Simulation summary

r2SCAN predicts that SrRhH8 [I4mm] has a volume of 9.6 Å³ per atom.
r2SCAN gives Cr2BiTe4 [P2/m] a density of 6.51 g/cm³, an energy above competing phases of 82 meV/atom, a cohesive energy of 2.93 eV/atom and a states at Fermi level of 0.24 per eV per atom.
PBE gives InNaS2 [I41/amd] a formation energy of -0.83 eV per atom.
r2SCAN predicts that SnPdF6 [Fm-3m] has a formation energy of -2.19 eV per atom.